DFT results

| crystal | space group | case | functional | remark | result |
|---|---|---|---|---|---|
| orthorhombic Hf2TiWO8 | Pmmm | +0.8% axial strain in the [100] direction | MACE-MPA-0 (machine-learned potential) | - | E(ε) − E(0) 0.657 meV per atom; uniaxial stress σ (positive in tension) 2.145 GPa |
| gallium-I | - | ε_biax = -2.4% in the (001) plane | SevenNet-0 (machine-learned potential) | doubtful: it relaxed to a cell whose proportions differ from the given one's by over 8% | E(ε) − E(0) 2.782 meV per atom; average in-plane stress (σ_xx + σ_yy)/2 (tensile > 0) -0.917 GPa |
| monoclinic ordered Hf0.5Ti0.5Ge0.5Si1.5 | C2 | -0.5% axial strain in the [100] direction | PET-OMAD-S (machine-learned potential) | - | E(ε) − E(0) 0.305 meV per atom; uniaxial stress σ (positive in tension) -1.282 GPa |
| trigonal lanthanum silver oxysulfide (LaAgOS) | P3m1 | uniaxial [1-100] strain of +3.6%, laterally clamped | PET-OMAD-S (machine-learned potential) | - | E(ε) − E(0) 10.72 meV per atom; uniaxial stress σ (positive in tension) 3.847 GPa |
| trigonal ordered MoS1.5Se0.5 | P3m1 | +1.5% axial strain in the [1-100] direction | DFT-PBE | doubtful: it includes the strain energy of another functional's geometry | E(ε) − E(0) -1.875 meV per atom |
| AsSbSTe2 | - | sheet, +1.5% biaxial strain in its plane | PET-MAD-S 1.6 (machine-learned potential) | - | E(ε) − E(0) 3.169 meV per atom; mean in-plane 2D stress (positive = tensile) 1.175 N/m |
| HfTi7Si8 | Pm | +1% uniaxial strain along [010] | MACE-MPA-0 (machine-learned potential) | - | E(ε) − E(0) 0.874 meV per atom; uniaxial stress σ (positive in tension) 1.872 GPa |
| rhombohedral ordered InP0.875As0.125 | R3 | -3.6% axial strain in the [0001] direction | GFN1-xTB (tight binding) | - | E(ε) − E(0) 7.662 meV per atom; uniaxial stress σ (positive in tension) -2.707 GPa |
| thortveitite-type magnesium pyroarsenate | C2/m | ε_biax = +3% in the (010) plane | DFT-PBEsol | - | E(ε) − E(0) 9.899 meV per atom; average in-plane stress (σ_xx + σ_yy)/2 (tensile > 0) 4.432 GPa |
| orthorhombic LaNiIn2 | Cmmm | strained +2.25% in shear between [001] and [100] | PET-OMat-S (machine-learned potential) | - | E(ε) − E(0) 1.021 meV per atom; shearing stress 0.590 GPa |
| gamma-triphosphorus pentanitride | - | -2.4% axial strain in the [001] direction | DFT-PBEsol | - | E(ε) − E(0) 3.286 meV per atom; uniaxial stress σ (positive in tension) -4.522 GPa |
| cubic KNaGeF6 | F-43m | ε_biax = -1.5% in the (001) plane | PET-MAD-S 1.6+D3(BJ) (machine-learned potential) | - | E(ε) − E(0) 2.136 meV per atom; average in-plane stress (σ_xx + σ_yy)/2 (tensile > 0) -1.682 GPa |
| wurtzite SiGe | P63mc | +2.4% uniaxial strain along [11-20], other dimensions held | GFN1-xTB (tight binding) | - | E(ε) − E(0) 5.233 meV per atom; uniaxial stress σ (positive in tension) 2.949 GPa |
| indium arsenide (InAs) | - | ε_biax = +2.25% in the (110) plane | SevenNet-l3i5 (machine-learned potential) | - | E(ε) − E(0) 8.091 meV per atom; average in-plane stress (σ_xx + σ_yy)/2 (tensile > 0) 1.933 GPa |
| cubic lanthanum aluminate | - | -1.5% axial strain in the [111] direction | PET-OMAD-S (machine-learned potential) | - | E(ε) − E(0) 3.116 meV per atom; uniaxial stress σ (positive in tension) -6.157 GPa |
| trigonal ordered W0.5Mo0.5Se2 | P-3m1 | ε_biax = +1% in the (0001) plane | GFN1-xTB (tight binding) | - | E(ε) − E(0) 2.116 meV per atom; average in-plane stress (σ_xx + σ_yy)/2 (tensile > 0) 1.726 GPa |
| 3C-SiC | F-43m | +1.2% uniaxial strain along [110] | DFT (r2SCAN) | - | E(ε) − E(0) 2.196 meV per atom; uniaxial stress σ (positive in tension) 5.713 GPa |
| tetragonal CoNiSi4 | P4/mmm | +0.75% axial strain in the [100] direction | SevenNet-0 (machine-learned potential) | - | E(ε) − E(0) 0.149 meV per atom; uniaxial stress σ (positive in tension) 0.494 GPa |
| antimony trisulfide (Sb2S3) | - | two-dimensional crystal, in-plane ε_xx = ε_yy = -1% | DFT-PBEsol | - | E(ε) − E(0) 1.737 meV per atom; mean in-plane 2D stress (positive = tensile) -1.070 N/m |
| cubic ordered Ge0.125Si0.875 | P-43m | ε_biax = -1.5% in the (001) plane | PET-OMat-S (machine-learned potential) | - | E(ε) − E(0) 4.636 meV per atom; average in-plane stress (σ_xx + σ_yy)/2 (tensile > 0) -2.470 GPa |
| TiNbGa2 | Pmmm | -2.25% biaxial strain in the (001) plane, other dimensions held | SevenNet-l3i5 (machine-learned potential) | - | E(ε) − E(0) 15.32 meV per atom; average in-plane stress (σ_xx + σ_yy)/2 (tensile > 0) -7.181 GPa |
| Li2BiNbO6 | Amm2 | -3% uniaxial strain along [010] | DFT-PBE | - | E(ε) − E(0) 3.176 meV per atom; uniaxial stress σ (positive in tension) -2.195 GPa |
| orthorhombic BaPbSn2O6 | Amm2 | -4.5% biaxial (100) strain at constant perpendicular cell length | PET-OMat-S (machine-learned potential) | - | E(ε) − E(0) 65.19 meV per atom; average in-plane stress (σ_xx + σ_yy)/2 (tensile > 0) -18.34 GPa |
| trigonal Cd2HgSeTe2 | P3m1 | +1.5% biaxial (0001) strain at constant perpendicular cell length | DFT-PBEsol | - | E(ε) − E(0) 3.988 meV per atom; average in-plane stress (σ_xx + σ_yy)/2 (tensile > 0) 1.389 GPa |